Simulation summary

Within the study of doping limits (r2SCAN+rVV10, against HSE06's band edges), PtRb2Br4 (P4/mmm) is found to have a p-type Fermi level limit above E_v of 0.55 eV, an n-type doping limit below the conduction band minimum of 0.96 eV and a lesser of the p-type doping limit above E_V and the n-type doping limit below E_C of 0.55 eV.
Within the study of doping limits (r2SCAN+rVV10, against HSE06's band edges), Cd3MgTe4 (P-43m) is found to have a p-type Fermi level limit above E_v of 0.24 eV, an n-type doping limit below the conduction band minimum of 0.57 eV and a lesser of the p-type doping limit above E_V and the n-type doping limit below E_C of 0.24 eV.
Within the study of doping limits (r2SCAN+rVV10, against HSE06's band edges), SnInCuS4 (Imma) is found to have a p-type Fermi level limit above E_v of 0.63 eV and an n-type doping limit below the conduction band minimum of -0.25 eV.
Within the study of doping limits (r2SCAN, against HSE06's band edges), AuNa3S2 (R-3c) is found to have a p-type Fermi level limit above E_v of -0.11 eV and an n-type doping limit below the conduction band minimum of 0.86 eV.